* IrCuSi2 (No. 187): r2SCAN enthalpy of formation -0.29 eV/atom